When Sc12C5S in C2/m is calculated with r2SCAN, the magnetic moment is 0.03 μB per atom.
When CrFe3Ni6 in P21/m is calculated with r2SCAN, the magnetic moment is 1.52 μB per atom.
When BaV10S16 in P-1 is calculated with r2SCAN, the magnetic moment is 0.29 μB per atom.
We ran r2SCAN on intermetallic SrHfNi10 in Pmmm and found that its magnetic moment is 0.33 μB per atom.
We ran r2SCAN+rVV10 on C2H8CuMoN2O4 in P21/c and found that its magnetic moment is 0.06 μB per atom.
When tantalum cobalt zinc boride (Ta2Co5ZnB2) in P4/mbm is calculated with r2SCAN, the magnetic moment is 0.00 μB per atom.
We ran r2SCAN+U on lithium yttrium cobalt fluoride (LiYCoF6) in P42nm and found that its magnetic moment is 0.33 μB per atom.
When barium chromium cobalt phosphide (BaCrCoP2) in I-4m2 is calculated with r2SCAN, the magnetic moment is 0.22 μB per atom.
We ran r2SCAN on scandium nickel selenide (Sc6NiSe2) in P-62m and found that its magnetic moment is 0.15 μB per atom.
We ran r2SCAN on La11Fe4Ge6 in C2/m and found that its magnetic moment is 0.10 μB per atom.
When copper titanium telluride (CuTiTe2) in P21/m is calculated with r2SCAN, the magnetic moment is 0.25 μB per atom.
When intermetallic MnPd6Ga3 in P21/m is calculated with r2SCAN, the magnetic moment is 0.00 μB per atom.
When sodium scandium technetium oxide (Na3Sc2TcO6) in C2/m is calculated with r2SCAN, the magnetic moment is 0.00 μB per atom.
When intermetallic Ta14NbV in Cmmm is calculated with r2SCAN, the magnetic moment is 0.00 μB per atom.
We ran r2SCAN+U on Na2FeH2F8 in C2/m and found that its magnetic moment is 0.31 μB per atom.
When barium copper fluoride (Ba2CuF6) in Cmce is calculated with r2SCAN+U, the magnetic moment is 0.11 μB per atom.